Computed values

K2In2SiS4 (P2_12_12, orthorhombic) by r2SCAN => calculated energy gap 1.95 eV
La3TaBi2Sb3 (P6_3/mcm, hexagonal) by r2SCAN+rVV10 => calculated energy gap 0.00 eV
RaNbO3F (Cmc21) by HSE06 => calculated energy gap 5.36 eV
Na2SnOTe (Immm, orthorhombic) by optB86b-vdW => calculated energy gap 0.19 eV